Computed values

Compound, Symmetry, Method, Remark, Result, lab value
orthorhombic Al2Cu3Nd4Ca4O16, Cmcm, DFT (r2SCAN), 4f moments left out, maximum atomic magnetic moment μ_max 0.49 μ_B; saturation magnetic polarisation Js 0.00 T; min(E_non-FM) − EFM -60 meV per magnetic atom, -
trigonal aluminum molybdenum oxide (Al2Mo4O9), P-3c1, r2SCAN+U, -, maximum atomic magnetic moment μ_max 1.66 μ_B; saturation magnetic polarisation Js 0.00 T, -
CrTi2O6, P42/mnm, hybrid DFT (HSE06), the magnetic order is undecided, maximum atomic magnetic moment μ_max 1.70 μ_B; saturation magnetic polarisation Js 0.26 T; min(E_non-FM) − EFM 1 meV per magnetic atom, -
orthorhombic iron chromium telluride (FeCrTe5), Pnnm, r2SCAN+rVV10, -, maximum atomic magnetic moment μ_max 3.05 μ_B; saturation magnetic polarisation Js 0.00 T; min(E_non-FM) − EFM -64 meV per magnetic atom, -
alpha-MnMoO4-type CrVO4, C2/m, r2SCAN+U, -, maximum atomic magnetic moment μ_max 2.34 μ_B; saturation magnetic polarisation Js 0.00 T; min(E_non-FM) − EFM -3 meV per magnetic atom, "CrVO4 (Cmcm): ordered moment 2.1 μB (for Cr, 4.2 K)"
rhombohedral MoBO3, R-3c, DFT (r2SCAN), -, maximum atomic magnetic moment μ_max 1.74 μ_B; saturation magnetic polarisation Js 0.00 T; min(E_non-FM) − EFM -33 meV per magnetic atom, -
Ba2NiAs2, Cmce, DFT (r2SCAN), -, maximum atomic magnetic moment μ_max 0.65 μ_B; saturation magnetic polarisation Js 0.00 T; min(E_non-FM) − EFM -21 meV per magnetic atom, -
rhombohedral Ti2W13Mn intermetallic, R-3m, DFT (r2SCAN), -, maximum atomic magnetic moment μ_max 2.34 μ_B; saturation magnetic polarisation Js 0.05 T; absolute value of the spin polarization at EF 25 %; min(E_non-FM) − EFM 9 meV per magnetic atom, -
monoclinic strontium copper zinc fluoride (SrCuZnF7), P21/c, DFT (r2SCAN), -, maximum atomic magnetic moment μ_max 1.20 μ_B; saturation magnetic polarisation Js 0.00 T; min(E_non-FM) − EFM -4.1 meV per magnetic atom, -
rhombohedral molybdenum cobalt phosphide (Mo3CoP4), R-3m, r2SCAN+rVV10, -, maximum atomic magnetic moment μ_max 1.93 μ_B; saturation magnetic polarisation Js 0.00 T; absolute value of the spin polarization at EF 0.00 %; min(E_non-FM) − EFM -31 meV per magnetic atom, -
tetragonal Mn4Zn3Ga2 intermetallic, I4/mmm, DFT (r2SCAN), -, maximum atomic magnetic moment μ_max 3.81 μ_B; saturation magnetic polarisation Js 0.00 T; absolute value of the spin polarization at EF 0.00 %; min(E_non-FM) − EFM -17 meV per magnetic atom, -
rhombohedral YFe intermetallic, R-3m, DFT (r2SCAN), -, maximum atomic magnetic moment μ_max 2.37 μ_B; saturation magnetic polarisation Js 0.41 T; absolute value of the spin polarization at EF 28 %; min(E_non-FM) − EFM 26.9 meV per magnetic atom, -
tetragonal NiPd5Hg4 intermetallic, P4/m, DFT (r2SCAN), the magnetic order is undecided, maximum atomic magnetic moment μ_max 0.93 μ_B; saturation magnetic polarisation Js 0.07 T; absolute value of the spin polarization at EF 38 %; min(E_non-FM) − EFM 0.0 meV per magnetic atom, -
MnFe5B3, P-1, DFT (r2SCAN), -, maximum atomic magnetic moment μ_max 2.57 μ_B; saturation magnetic polarisation Js 1.99 T; absolute value of the spin polarization at EF 26 %; min(E_non-FM) − EFM 16 meV per magnetic atom, -
Ni3Pt2Cm4Hf5Ge4As2F10, R3m, hybrid DFT (HSE06), -, maximum atomic magnetic moment μ_max 6.49 μ_B; saturation magnetic polarisation Js 0.68 T, -
hexagonal W2CrCu3 intermetallic, P63/mmc, DFT (r2SCAN), -, maximum atomic magnetic moment μ_max 2.26 μ_B; saturation magnetic polarisation Js 0.00 T; absolute value of the spin polarization at EF 0.00 %; min(E_non-FM) − EFM -45 meV per magnetic atom, -
tetragonal strontium titanium carbide (SrTiC), P4/nmm, DFT (r2SCAN), the magnetic order is undecided, maximum atomic magnetic moment μ_max 0.06 μ_B; saturation magnetic polarisation Js 0.02 T; absolute value of the spin polarization at EF 15 %, -
tetragonal gold vanadium oxide (Au5VO4), I-4m2, r2SCAN+U, -, maximum atomic magnetic moment μ_max 1.33 μ_B; saturation magnetic polarisation Js 0.13 T; absolute value of the spin polarization at EF 68 %; min(E_non-FM) − EFM 7 meV per magnetic atom, -
MnZr3N5, P21/m, DFT (r2SCAN), -, maximum atomic magnetic moment μ_max 3.22 μ_B; saturation magnetic polarisation Js 0.00 T; min(E_non-FM) − EFM -62 meV per magnetic atom, -
tetragonal Fe4Al3 intermetallic, I4/mmm, DFT (r2SCAN), -, maximum atomic magnetic moment μ_max 2.69 μ_B; saturation magnetic polarisation Js 0.00 T; absolute value of the spin polarization at EF 0.00 %; min(E_non-FM) − EFM -14 meV per magnetic atom, -
tetragonal Fe4Rh intermetallic, I4/m, DFT (r2SCAN), -, maximum atomic magnetic moment μ_max 2.96 μ_B; saturation magnetic polarisation Js 2.29 T; absolute value of the spin polarization at EF 40 %; min(E_non-FM) − EFM 150 meV per magnetic atom, Fe0.8Rh0.2 (alloy): saturation moment per atom 2.42 μB
rhombohedral iron aluminum carbide (Fe3AlC), R-3m, DFT (r2SCAN), -, maximum atomic magnetic moment μ_max 2.13 μ_B; saturation magnetic polarisation Js 0.00 T; absolute value of the spin polarization at EF 0.00 %; min(E_non-FM) − EFM -82.3 meV per magnetic atom, -
CeVSe3, Cmcm, DFT (r2SCAN), -, maximum atomic magnetic moment μ_max 1.97 μ_B; saturation magnetic polarisation Js 0.31 T; absolute value of the spin polarization at EF 100 %; min(E_non-FM) − EFM 8.7 meV per magnetic atom, -
PaMoO4, I41md, DFT (r2SCAN), -, maximum atomic magnetic moment μ_max 1.56 μ_B; saturation magnetic polarisation Js 0.00 T; min(E_non-FM) − EFM -40 meV per magnetic atom, -